Simulation summary

## SrAgSi3 in I4mm
WC results
average DOS within approximately ±0.2 eV of the Fermi level: 0.232 states/eV per atom

## NbHfTaC3 in Imm2
DFT-HSE06 results
volume per atom: 11.4 Å³/atom

## ScNiZn4 in P-6m2
DFT-PBEsol results
min. optical phonon freq. at Γ (imag. as negative): 25.98 cm⁻¹
e-ph resistivity at 300 K (I ∥ ab): 46.43 uOhm cm
c-axis electron-phonon resistivity at 300 K: 24.48 uOhm cm
electron-phonon coupling parameter: 0.626
300 K electron mean free path: 4.576 nm

## IrAgCu3 in Cm
HSE12s results
min. optical phonon freq. at Γ (imag. as negative): 44.45 cm⁻¹